Simulation summary

compound, space group, theory, θD from elastic constants [K]
ZnHgCdTe3, Pmm2, PBEsol, 167.6
AlCoRuMn, F-43m, PBEsol, 478.3
CdNaAgSiS4, I-4, HSE06, 251.2
B2NP, P3m1, WC, 1236
MgZn2Se3, P3m1, PBEsol, 255.8
Ga3AlN2P2, Cm, PBEsol, 503.4
K3In2GaO6, C2/m, PBEsol, 446.8
Ti3Au2NiGaAl2, Amm2, PBEsol, 345.5
PdWHf2, P4/mmm, PBEsol, 265.1
AgSrO2, P4/mmm, r2SCAN, 387.5
GaIn4AsSb4, Imm2, PET-OMat-S (machine-learned potential), 199.6
α-MgSO4, -, LDA, 645.9